Simulation summary

formula; space group; case; theory; result
tetragonal ZnCu2Sc3; P4/mmm; -1% [110] uniaxial strain; DFT (r2SCAN); "a-axis length 3.236 Å; cell length c 9.957 Å; density 5.213 g/cm^3; mean nearest-neighbour distance 2.797 Å; shortest center-to-vertex distance in the Cu coordination polyhedron 2.777 Å; longest Cu–neighbour distance in the first coordination sphere 2.831 Å"
W5AlN6; P3m1; -; DFT (r2SCAN); cell volume per atom 11.5 Å³ per atom
NaAsTe2; R-3m; -; DFT (LDA); mh* (harmonic average over directions) 0.368 m_0
tetragonal Lu2SbTe; P4/mmm; -; DFT (LDA); cell volume per atom 25.7 Å³ per atom